Zr3NiRhIrAl3 in P-6 | r²SCAN | rigidity modulus 65.2 GPa | tensile modulus 172 GPa | Poisson ratio 0.32 | ρ 7.79 g cm⁻³ | K 161 GPa | universal anisotropy index (5G_V/G_R + K_V/K_R − 6) 1.4
Ba3Zn2Ga2 in C2/m | r²SCAN | average Bader charge of Ba 1.12 e | average Bader charge of Zn -0.62 e | average Bader charge of Ga -1.06 e
Ce4FeO10 in P2/c | r²SCAN+U | Fe–O nearest-neighbor distance 1.98 Å | Ce–O nearest-neighbor distance 2.34 Å
CsZnAuS2 in Cmme | r²SCAN + spin-orbit coupling | spin splitting of the valence band 0.00 meV | valence-band spin-splitting coefficient α 0.00 eV Å | spin-splitting energy ΔE (CB) 0.00 meV | linear spin-splitting coefficient of the conduction band 0.00 eV Å
ordered Sr0.25Ca0.75Al2 in R3m | r²SCAN | Drude plasma energy ħΩ_p 5.64 eV | v_F,rms 7.98 ×10⁵ m/s | ρλ 12.6 ×10⁻¹⁶ Ω m² | lowest Drude plasma frequency 5.44 eV | ω_p,max 5.73 eV | best-axis ρλ 12.2 ×10⁻¹⁶ Ω m²
CrPd6Cu in P4/mmm | r²SCAN | absolute value of the nuclear quadrupole coupling constant of copper 1.42 MHz | highest nuclear quadrupole resonance frequency of copper 0.711 MHz
Te2Se in P63mc | HSE06 | calculated E_g 0.80 eV
Tl3Sm3NpS8 in R-3m | r²SCAN+rVV10 | valence-band separation E_v1 − E_v2 within the VBM spin channel 0.16 eV
Y6CSe3S2 in C2/m | r²SCAN | rigidity modulus 58.5 GPa | tensile modulus 144 GPa | Poisson ratio 0.23 | ρ 5.37 g cm⁻³ | K 90.3 GPa | universal anisotropy index (5G_V/G_R + K_V/K_R − 6) 0.62
RhSF in P3m1 | r²SCAN+rVV10 shifted to the HSE06 gap | calculated excess of the optical onset over the energy gap 1.00 eV | direct optical absorption onset E_onset at 10 μm⁻¹ 3.19 eV | coefficient of direct absorption for 589 nm light 0.00 per μm | ideal solar cell efficiency for a 0.5 μm thick absorber with direct absorption only 2.5 %
Zn3Fe2(SeO3)6 in P21/c | r²SCAN+U | avg. Bader vol. (Zn) 10.2 Å3 | avg. Bader vol. (Fe) 7.8 Å3 | avg. Bader vol. (Se) 15.5 Å3 | avg. Bader vol. (O) 14.5 Å3
ordered Cs0.25K0.75Au in R-3m | r²SCAN | energy above the hull (EAH) 44 meV/atom | crystal binding energy relative to isolated atoms 2.42 eV/atom | ρ 6.59 g cm⁻³ | ΔH_f (incl. SOC) -0.241 eV/atom
Ag2SiS3 in Cc | r²SCAN | incompressibility 58 GPa
PbC2O4·2H2O in Pnma | r²SCAN+rVV10 | calculated E_g 3.28 eV
rock-salt SnAs | r²SCAN | average interband ε₂ between 800 and 2500 nm 5.3
Ra2LaIrO6 in Fm-3m | r²SCAN | L* (CIELAB colour) 51 | a* value -2 | b* -6 | C* (CIELAB color) 7